Computed values

Calculations on NNaSn (R3m) with r2SCAN+rVV10 yield an incompressibility of 61 GPa.